Calculated properties

Ca2MnS3 [Pnma] by r²SCAN+rVV10 => magnetization M 0.00 Bohr magnetons per atom
antifluorite dilithium oxide by r²SCAN+rVV10 => magnetization M 0.00 Bohr magnetons per atom
Bi5Fe2O12 [C2/m] by r²SCAN+U (remark: the magnetic order is undecided) => magnetization M 0.47 Bohr magnetons per atom
NaCaP [F-43m] by r²SCAN0 => magnetization M 0.00 Bohr magnetons per atom
SbS [P-3m1] by optB86b-vdW => magnetization M 0.00 Bohr magnetons per atom
Hf3C2N [Immm] by r2SCAN meta-GGA => magnetization M 0.00 Bohr magnetons per atom
B2 ScCu [Pm-3m] by r²SCAN+rVV10 => magnetization M 0.00 Bohr magnetons per atom
ZrNi4Zn [F-43m] by r2SCAN meta-GGA => magnetization M 0.00 Bohr magnetons per atom